Computed values

In2AlN3 (space group Cmc21), missing indium atom; r²SCAN with HSE06 band edges (remark: further charges may be stable); (3+/0) transition level above the valence band 0.89 eV; (3+/0) transition level below the conduction band 1.17 eV; (0/-) acceptor level above the valence band 1.53 eV; (0/-) acceptor level below the conduction band 0.53 eV; (-/2-) double acceptor level above the valence band 1.81 eV; (-/2-) double acceptor level below the conduction band 0.25 eV
CaF2-type cobalt disilicide, neutral missing silicon atom, Si-rich; r2SCAN; unrelaxed defect formation energy 2.70 eV; change in net magnetisation 0.0 μ_B